[r²SCAN+rVV10] alpha-Cu3V2O8 in P-1, Fe substituting for Cu (5-fold site), 1 in 6: net spin moment of the cell = 9 μB, largest spin moment on one atom = 3.888 μB
[SOGGA] Lu3AlO6 in R-3, No. 148, neutral vacancy on the aluminum sublattice (VAl) (site 2 of 2), 40 atoms/cell: net spin moment of the cell = 3 μB, largest spin moment on one atom = 0.187 μB
[DFT (PBEsol)] Cd2SnO4 in Pbam, No. 55, silicon-on-cadmium substitution (SiCd), 1 in every 8 substituted (remark: doubtful): net spin moment of the cell = 0.500 μB, largest spin moment on one atom = 0.084 μB
[r²SCAN+rVV10] Mg2AlBiO6 in R3, No. 146, neutral vacancy on the bismuth sublattice (VBi), 40 atoms/cell: net spin moment of the cell = 5 μB, largest spin moment on one atom = 0.700 μB
[r2SCAN meta-GGA] Sr2AlBiO6 in I4/m, No. 87, neutral vacancy on the strontium sublattice (VSr), 30 atoms/cell: net spin moment of the cell = 2 μB, largest spin moment on one atom = 0.176 μB
[DFT-LDA] ferroelectric LiTaO3, rhodium-on-lithium substitution (RhLi), 1 in every 8 substituted: net spin moment of the cell = 2 μB, largest spin moment on one atom = 1.459 μB
[r²SCAN+rVV10] TlSe-type InGaTe2 in I4/mcm, Co substituting for Ga, 1 in 8 (remark: doubtful: the moment doesn't fit the electron count, so bands are partly filled on this k-mesh): net spin moment of the cell = 3.019 μB, largest spin moment on one atom = 2.331 μB
[DFT (PBEsol)] wurtzite MgTe in P63mc, Pd substituting for Mg, 1 in 36: net spin moment of the cell = 2 μB, largest spin moment on one atom = 0.668 μB
[r2SCAN meta-GGA] AlB4N5 in I-4, Hg substituting for Al, 1 in 4: net spin moment of the cell = 1 μB, largest spin moment on one atom = 0.152 μB
[r²SCAN+D3(BJ)-ATM] Na4Ag2PSb in Amm2, Ge substituting for Sb, 1 in 4: net spin moment of the cell = 1 μB, largest spin moment on one atom = 0.248 μB
[r2SCAN meta-GGA] Pb3Ga3Ge2SbO14 in P321, No. 150, neutral vacancy on the gallium sublattice (VGa), 46 atoms/cell: net spin moment of the cell = 1 μB, largest spin moment on one atom = 0.207 μB
[BLYP] Y2MnS4 in I4_1/amd, No. 141, zirconium-on-yttrium substitution (ZrY), 1 in every 8 substituted (remark: doubtful: the moment doesn't fit the electron count, so bands are partly filled on this k-mesh): net spin moment of the cell = 19.11 μB, largest spin moment on one atom = 4.214 μB
[r2SCAN meta-GGA] Cs2LiCrI6 in P-3m1, neutral I interstitial, 30-atom cell: net spin moment of the cell = 10 μB, largest spin moment on one atom = 3.210 μB
[BEEF-vdW] MgMn2Cl6 in C2/m, No. 12, neutral copper interstitial (Cu_i), 36 atoms/cell (remark: not the ground state): net spin moment of the cell = 39 μB, largest spin moment on one atom = 4.446 μB
[r2SCAN meta-GGA] MgMnC2O6 in R-3, No. 148, iron-on-manganese substitution (FeMn), 1 in every 4 substituted: net spin moment of the cell = 19 μB, largest spin moment on one atom = 4.449 μB
[EV93] NaYIn2I6 in R3, No. 146, neutral vacancy on the iodine sublattice (VI) (site 1 of 2), 30 atoms/cell: net spin moment of the cell = 1.012 μB, largest spin moment on one atom = 0.175 μB
[DFT (PBEsol)] Bi2S3O12 in C2/c, No. 15, arsenic-on-oxygen substitution (AsO) (site 1 of 6), 1 in every 24 substituted: net spin moment of the cell = 1 μB, largest spin moment on one atom = 0.393 μB
[vdW-DF2] Rb2MnCl5Br in I4mm, No. 107, neutral chlorine on the bromine site (ClBr), 36 atoms/cell: net spin moment of the cell = 12 μB, largest spin moment on one atom = 2.953 μB
[DFT (PBEsol)] AcCuTeO6 in P312, neutral O vacancy, 27-atom cell (remark: doubtful: two programs disagree under PBEsol): net spin moment of the cell = 4 μB, largest spin moment on one atom = 0.917 μB
[r²SCAN+rVV10] Cs4LiNi5S8 in P1, No. 1, pair in the middle configuration (remark: doubtful: the moment doesn't fit the electron count, so bands are partly filled on this k-mesh): net spin moment of the cell = 1.742 μB, largest spin moment on one atom = 0.265 μB
[DFT-LDA] CuIrS2 in P2_1/m, No. 11, neutral iridium on the sulfur site (IrS) (site 2 of 2), 32 atoms/cell: net spin moment of the cell = 0.998 μB, largest spin moment on one atom = 0.485 μB
[DFT (PBEsol)] Y2MnSnO6 in R3, No. 146, lead-on-yttrium substitution (PbY) (site 2 of 2), 1 in every 8 substituted: net spin moment of the cell = 19 μB, largest spin moment on one atom = 3.907 μB
[r²SCAN+rVV10] SiO2 in P6322, Cr substituting for Si, 1 in 12: net spin moment of the cell = 2 μB, largest spin moment on one atom = 1.588 μB
[mBEEF] YIn6GaN8 in P-42m, No. 111, mercury-on-indium substitution (HgIn) (site 3 of 3), 1 in every 12 substituted: net spin moment of the cell = 1 μB, largest spin moment on one atom = 0.152 μB
[r²SCAN+rVV10] CrN in I4/mmm, No. 139, titanium-on-chromium substitution (TiCr), 1 in every 16 substituted (remark: doubtful: the moment doesn't fit the electron count, so bands are partly filled on this k-mesh): net spin moment of the cell = 3.176 μB, largest spin moment on one atom = 2.487 μB
[r²SCAN+rVV10] CdZnS2 in Cm, No. 8, neutral vacancy on the cadmium sublattice (VCd) (site 2 of 2), 32 atoms/cell (remark: doubtful: the moment doesn't fit the electron count, so bands are partly filled on this k-mesh): net spin moment of the cell = 1.74 μB, largest spin moment on one atom = 0.244 μB
[rVV10] Ge2VF8 in C2/m, No. 12, neutral lithium interstitial (Li_i), 33 atoms/cell: net spin moment of the cell = 4 μB, largest spin moment on one atom = 1.192 μB
[HISS] Cd2HgZn2S5 in Cm, neutral Zn vacancy (site 1 of 2), 30-atom cell (remark: doubtful): net spin moment of the cell = 2 μB
[r2SCAN meta-GGA] 4H-SiC in P63mc, Li substituting for Si (site 1 of 2), 1 in 16 (remark: doubtful: the moment doesn't fit the electron count, so bands are partly filled on this k-mesh): net spin moment of the cell = 1.812 μB, largest spin moment on one atom = 0.225 μB
[DFT (PBEsol)] Ba2AlNbO6 in P4/mmm, No. 123, neutral aluminum interstitial (Al_i), 30 atoms/cell (remark: doubtful: the moment doesn't fit the electron count, so bands are partly filled on this k-mesh): net spin moment of the cell = 1.631 μB, largest spin moment on one atom = 0.278 μB
[TASK] HfMoO4 in I41/amd, neutral Xe interstitial, 24-atom cell: net spin moment of the cell = 6.002 μB, largest spin moment on one atom = 1.740 μB
[WC] Ga2S2Te in I4_1md, No. 109, tungsten-on-gallium substitution (WGa), 1 in every 16 substituted (remark: doubtful: a missing or small moment may come from starting with too little spin, or none): net spin moment of the cell = 1 μB, largest spin moment on one atom = 0.593 μB